AbC AcB-stacked antiparallel heterobilayer of HfS2 on ZrS2, stacking written from the bottom layer up, anion sites capitalized, lattice mismatch fully accommodated by strain
functional: rev-vdW-DF2
remark: not checked against measurements
valence band edge referenced to the upper vacuum level: -6.484 eV
conduction band edge Ec relative to the vacuum level on the upper side: -5.453 eV

cleavage of the Si–Si bond in the Si cluster model Si(OH)3-SiH3 by HF in water, no further explicit waters, etchant at 1 mol/L, direct path with no adduct
functional: DLPNO-CCSD(T)/CBS//B3LYP-D4 plus ωB97M-V/SMD solvation
remark: this method missed its lab check
Gibbs free energy of the reactant complex relative to the separated reactants at 25 °C: 8.2 kJ mol⁻¹
Gibbs energy of the transition state relative to the separated reactants (Si-F forms, Si-Si breaks and H transfer, 25 °C): 177.5 kJ/mol
ΔGPC relative to isolated reactants (T = 25 °C): -134.6 kJ mol⁻¹

a-GaZnO (Ga:Zn = 1:1), Zn atom (neighbours O at 1.85 and 2.04 Å; nearest metal Ga at 2.76 Å; 2.39 Å from the defect) with the most spin in its sphere at an O vacancy holding one H (charge 0; as H on metal; the missing O was bonded to 2 Ga and 1 Zn; nearest metals Ga at 1.8 Å, Ga at 2.0 Å, Zn at 2.4 Å, Ga at 3.6 Å and Ga at 3.7 Å)
functional: DFT-r2SCAN
remark: not checked against measurements; a learned potential made the glass; the isotropic part lacks core polarization; this form is never the stable one in HSE06
A_iso(⁶⁷Zn): 685 MHz
⁶⁷Zn HFC tensor principal value of least magnitude: 673 MHz
intermediate-magnitude principal value of the ⁶⁷Zn hyperfine tensor: 675 MHz
principal value of A(⁶⁷Zn) with the largest magnitude: 707 MHz

missing O atom near the interface of amorphous Al2O3 with amorphous SiO2, site in the amorphous SiO2 film, 5.9 Å off interface 1, CN = 2 (Si)
functional: DFT-HSE06
remark: one site in one model; one charge is only metastable; not converged with the cell's size; this method missed its lab check
thermodynamic transition level ε(-1/-2) relative to the valence band maximum of amorphous SiO2: 6.60 eV
energy from the -1/-2 transition level up to the amorphous SiO2 CBM: 0.88 eV